Simulation summary

Cs2NaAs (space group P63/mmc); DFT (PBEsol) (remark: doubtful: it relaxed to a cell whose proportions differ from the given one's by over 8%); single-crystal elastic constant C33: 10.09 GPa; single-crystal elastic constant C44: 10.15 GPa; maximum zone-centre phonon frequency ω_max of the modelled cell: 145.5 cm^-1; ν (Hill average): 0.245; isotropic aggregate VP: 2.330 km s⁻¹; speed of sound (shear waves, polycrystal): 1.354 km s⁻¹
Mg6IrPd2 (space group P-3m1); DFT (PBEsol); single-crystal elastic constant C33: 132.8 GPa; single-crystal elastic constant C44: 19.87 GPa; ν (Hill average): 0.340; isotropic aggregate VP: 4.317 km s⁻¹; speed of sound (shear waves, polycrystal): 2.127 km s⁻¹; Debye temperature from elastic constants: 276.7 K
NbRhCoGa (space group I-4m2); HISS; single-crystal elastic constant C33: 383.0 GPa; single-crystal elastic constant C44: 119.1 GPa; ν (Hill average): 0.300
AgCu6 (space group No. 148); DFT (PBEsol); single-crystal elastic constant C33: 262.4 GPa; single-crystal elastic constant C44: 40.32 GPa; ν (Hill average): 0.358; isotropic aggregate VP: 4.839 km s⁻¹; speed of sound (shear waves, polycrystal): 2.274 km s⁻¹; Debye temperature from elastic constants: 331.7 K
Y4InSe3 (space group I4/mmm); r2SCAN meta-GGA; single-crystal elastic constant C33: 168.5 GPa; single-crystal elastic constant C44: 28.97 GPa; ν (Hill average): 0.247; isotropic aggregate VP: 4.729 km s⁻¹; speed of sound (shear waves, polycrystal): 2.740 km s⁻¹; Debye temperature from elastic constants: 307.3 K
Cu2PSe4 (space group I-42m); DFT (PBEsol); single-crystal elastic constant C33: 61.51 GPa; single-crystal elastic constant C44: 22.71 GPa; ν (Hill average): 0.343; isotropic aggregate VP: 3.324 km s⁻¹; speed of sound (shear waves, polycrystal): 1.623 km s⁻¹; Debye temperature from elastic constants: 195.0 K
Ti2WC2 (space group No. 160); HSE06 hybrid DFT; single-crystal elastic constant C33: 521.4 GPa; single-crystal elastic constant C44: 148.8 GPa; ν (Hill average): 0.277
Ba4Mg5Y (space group No. 123); DFT (PBEsol); single-crystal elastic constant C33: 30.14 GPa; single-crystal elastic constant C44: 21.55 GPa; ν (Hill average): 0.250
BaAgGa3 (space group No. 107); DFT (PBEsol); single-crystal elastic constant C33: 85.88 GPa; single-crystal elastic constant C44: 36.65 GPa; ν (Hill average): 0.289; isotropic aggregate VP: 3.728 km s⁻¹; speed of sound (shear waves, polycrystal): 2.031 km s⁻¹; Debye temperature from elastic constants: 239.8 K
Ca4RhAg3 (space group No. 166); DFT (PBEsol); single-crystal elastic constant C33: 86.68 GPa; single-crystal elastic constant C44: 20.48 GPa; ν (Hill average): 0.302; isotropic aggregate VP: 3.841 km s⁻¹; speed of sound (shear waves, polycrystal): 2.045 km s⁻¹; Debye temperature from elastic constants: 240.1 K
SrAuP (space group No. 187); DFT (PBEsol); single-crystal elastic constant C33: 89.13 GPa; single-crystal elastic constant C44: 34.26 GPa; ν (Hill average): 0.267; isotropic aggregate VP: 4.027 km s⁻¹; speed of sound (shear waves, polycrystal): 2.271 km s⁻¹; Debye temperature from elastic constants: 266.5 K
Ta5W4Pt (space group No. 123); DFT (PBEsol); single-crystal elastic constant C33: 403.6 GPa; single-crystal elastic constant C44: 74.07 GPa; ν (Hill average): 0.360; isotropic aggregate VP: 4.487 km s⁻¹; speed of sound (shear waves, polycrystal): 2.098 km s⁻¹; Debye temperature from elastic constants: 276.1 K